DFT results

When a Ga atom (bonded to 4 O at 1.81 to 1.90 Å) in low-density amorphous InGaZnO₄ (4.75 g/cm³) (pristine, quenched model 5) is calculated with HSE06 on r2SCAN geometries (remark: such values missed their lab check; a learned potential made the glass), the ⁷¹Ga QCC (C_Q) is 19.4 MHz.